First-principles data

At the r2SCAN on r2SCAN+rVV10 geometries level, an N atom (in C6H18HfN3; bonded to 2 C and Hf; one of 2 alike) of the adsorbed product of the step Hf(NMe2)4 → Hf(NMe2)3* + NMe2* on bare InP(110) (coverage 0.68 per nm²) (remark: the product may have lower forms) shows a Bader charge of N (ground state) of -1.25 e, a Bader charge of N (with the core hole, counting its charge) of -1.19 e and an adsorbate's gain of Bader electrons with the core hole (which overstates the charge transfer) of 0.24.